{"compound": "CH2 on Cl-precovered Ru(0001) (5.9 Cl/nm²)", "system": "1.02 nm² surface supercell", "method": "rev-vdW-DF2", "remark": "this method missed its lab check on clean surfaces", "E_form using CH4 gas and H2 gas as references [eV]": 0.72, "change in adsorbate binding energy from the clean surface (positive = weakened, negative = strengthened) [eV]": 0.31}